Calculated properties

Calculations on a Ga atom (bonded to 4 O; 3.96 Å from the defect) at interstitial H (charge -1; as a hydroxyl; nearest metals Zn at 2.5 Å, Ga at 2.8 Å, In at 2.9 Å, Zn at 3.0 Å and Ga at 3.1 Å) in amorphous InGaZnO4 (cooled at 270 K/ps) with HSE06 on r²SCAN geometries (remark: such values missed their lab check; a learned potential made the glass; metals trap two of the electrons, and in HSE06 such forms are almost never as stable as charge +1; includes a lasting rearrangement of the glass) yield a nuclear quadrupole coupling constant C_Q of ⁷¹Ga of -22.9 MHz.